Simulation summary

Within r²SCAN+rVV10, a 5-atom W cluster on bare NiAl(110) (lowest heaped or upright form) is found to have a d_min(W-W) in the cluster of 2.44 Å, a minimum distance to surface Ni atoms of 2.44 Å, a total Bader charge of the cluster of -0.68 e, a total Hirshfeld spin moment of the cluster of 0.0 μB and an adhesion energy from a single-point free-cluster reference at the supported geometry (positive if bound) of 12.14 eV.